Formula & Symmetry & measured & Method & Remark & Mean lattice thermal conductivity at 300 K [W/(m K)] & Mean lattice thermal conductivity at 300 K with a single isotope of each element [W/(m K)] \\
\hline
pyrite-type platinum diarsenide & - & thermal conductivity 40 W/(m K) (300 K) & PET-MAD-S 1.6 (machine-learned potential) & - & 22.09 & 22.20 \\
orthorhombic In3BP4 & #25 & - & GGA-PBEsol & doubtful & 11.18 & 11.21 \\